Calculated properties

At the HSE06 ΔSCF on r²SCAN+rVV10 geometries level, an F atom (in C5H2F6O2; bonded to C; one of 6 alike) of reacted hexafluoroacetylacetone (enol) (inserted into a surface Si-Si bond) on (NH2 + H)/Si(100)-(2×1) (one pair per dimer, all NH2 on one side of the row) (0.85 nm⁻² coverage) (remark: not checked against measurements; other products may be lower) shows a F 1s binding energy shift with respect to F bonded to C in Hhfac vapor, average of 6 like atoms of -2.32 eV. According to PBEsol ΔSCF on r²SCAN+rVV10 geometries, an F atom (bonded to 3 Zr of the surface) of reacted CF2 (split into CF (on O and Zr) and F (on Zr)) on bare monoclinic ZrO2(-111) (coverage 0.75 per nm²) (remark: not checked against measurements; other products may be lower) has an EB(F 1s) − EB(F 1s, F bonded to C in CF2 gas) of -6.51 eV.